WMoRu<sub>5</sub>Ir in #38
functional: LDA
near-Fermi-level density of states (DOS, window half-width ≈ 0.2 eV): 0.860 states/eV per atom

Ti<sub>2</sub>TaVC<sub>4</sub> in #12, (001) in-plane biaxial strain of -3%
functional: PW91
near-Fermi-level density of states (DOS, window half-width ≈ 0.2 eV): 0.353 states/eV per atom

ZrTe2 in P-3m1, on the lattice of PtTe2
functional: LDA+SOC
near-Fermi-level density of states (DOS, window half-width ≈ 0.2 eV): 0.562 states/eV per atom
Fermi velocity averaged over the Fermi surface: 4.242 10⁵ m/s

La<sub>2</sub>ScTi in #25
functional: PBE
near-Fermi-level density of states (DOS, window half-width ≈ 0.2 eV): 1.519 states/eV per atom
Fermi velocity averaged over the Fermi surface: 1.701 10⁵ m/s

AuCo<sub>3</sub>Sn<sub>4</sub> in #12
functional: revPBE
near-Fermi-level density of states (DOS, window half-width ≈ 0.2 eV): 0.605 states/eV per atom

LiMg7 in P-6m2, +0.5% biaxial strain in the (0001) plane
functional: AM05
near-Fermi-level density of states (DOS, window half-width ≈ 0.2 eV): 0.384 states/eV per atom
elastic strain energy: 0.268 meV per atom
mean in-plane stress σ<sub>∥</sub> (positive = tensile): 0.427 GPa

bct Sn in #139, -2.4% axial strain in the [100] direction
functional: LDA
near-Fermi-level density of states (DOS, window half-width ≈ 0.2 eV): 0.540 states/eV per atom
Fermi velocity averaged over the Fermi surface: 15.09 10⁵ m/s

Au<sub>2</sub>CuIn in #123, (001) in-plane biaxial strain of +3%
functional: LDA
near-Fermi-level density of states (DOS, window half-width ≈ 0.2 eV): 0.293 states/eV per atom
Fermi velocity averaged over the Fermi surface: 11.57 10⁵ m/s

Sr₂RuSnO₆ in I4/m, at 2.5 GPa
functional: PBE
near-Fermi-level density of states (DOS, window half-width ≈ 0.2 eV): 0.499 states/eV per atom
spin polarization near E<sub>F</sub>: -99.91 %
maximum local spin moment: 1.399 μB

Na2PbSiO4 in Pmmm
functional: PBE+D3(BJ)
near-Fermi-level density of states (DOS, window half-width ≈ 0.2 eV): 0.196 states/eV per atom
G<sub>VRH</sub>: 41.39 GPa
VRH Young's modulus: 109.5 GPa

In2GaSe2S2 in P3m1, at 2 GPa
functional: rSCAN
near-Fermi-level density of states (DOS, window half-width ≈ 0.2 eV): 0.444 states/eV per atom

CoNiSi<sub>2</sub> in #25, -1.5% axial strain in the [001] direction
functional: PBE
near-Fermi-level density of states (DOS, window half-width ≈ 0.2 eV): 0.377 states/eV per atom
Fermi velocity averaged over the Fermi surface: 3.874 10⁵ m/s
spin polarization near E<sub>F</sub>: -26.30 %
maximum local spin moment: 0.323 μB

InTe in Fm-3m, at 0.5 GPa
functional: WC
near-Fermi-level density of states (DOS, window half-width ≈ 0.2 eV): 0.480 states/eV per atom
Fermi velocity averaged over the Fermi surface: 9.761 10⁵ m/s

NbMo in #221
functional: PBEsol
near-Fermi-level density of states (DOS, window half-width ≈ 0.2 eV): 0.562 states/eV per atom
Fermi velocity averaged over the Fermi surface: 8.646 10⁵ m/s
G<sub>VRH</sub>: 89.05 GPa
VRH Young's modulus: 236.8 GPa
energy relative to the P2/m phase: -60.55 meV per atom
ν<sub>H</sub>: 0.330

CeZn<sub>5</sub> in #191, (11-20) in-plane biaxial strain of -1.2%
functional: PBEsol
remark: doubtful
near-Fermi-level density of states (DOS, window half-width ≈ 0.2 eV): 1.236 states/eV per atom
spin polarization near E<sub>F</sub>: 53.37 %

FeB-type TiB, (001) in-plane biaxial strain of +1%
functional: MS2
near-Fermi-level density of states (DOS, window half-width ≈ 0.2 eV): 0.452 states/eV per atom

LiHgB<sub>2</sub>C<sub>2</sub> in #164
functional: vdW-DF-cx
near-Fermi-level density of states (DOS, window half-width ≈ 0.2 eV): 0.234 states/eV per atom

Cr<sub>2</sub>FeRuN in #123, at 1.5 gigapascals
functional: LDA (VWN)
near-Fermi-level density of states (DOS, window half-width ≈ 0.2 eV): 1.181 states/eV per atom

purple gold (AuAl<sub>2</sub>), lattice parameters set to AuGa<sub>2</sub> values
functional: optB88-vdW
near-Fermi-level density of states (DOS, window half-width ≈ 0.2 eV): 0.324 states/eV per atom
Fermi velocity averaged over the Fermi surface: 10.79 10⁵ m/s
G<sub>VRH</sub>: 33.32 GPa
VRH Young's modulus: 85.66 GPa
single-crystal elastic constant C11: 97.08 GPa
single-crystal elastic constant C12: 51.35 GPa

Ga<sub>4</sub>S<sub>3</sub>Te<sub>3</sub> in #12
functional: rVV10
near-Fermi-level density of states (DOS, window half-width ≈ 0.2 eV): 0.308 states/eV per atom

L12 TiRh<sub>3</sub>
functional: PBEsol
near-Fermi-level density of states (DOS, window half-width ≈ 0.2 eV): 0.878 states/eV per atom

NbMo<sub>3</sub> in #10
functional: AM05
near-Fermi-level density of states (DOS, window half-width ≈ 0.2 eV): 0.489 states/eV per atom
Fermi velocity averaged over the Fermi surface: 7.078 10⁵ m/s

TaNbWC<sub>3</sub> in #156, -1.5% axial strain in the [0001] direction
functional: r2SCAN
remark: doubtful: the k-mesh, or the interpolation on it, may be too coarse
near-Fermi-level density of states (DOS, window half-width ≈ 0.2 eV): 0.377 states/eV per atom

NiAs-type TiTe
functional: WC
near-Fermi-level density of states (DOS, window half-width ≈ 0.2 eV): 0.723 states/eV per atom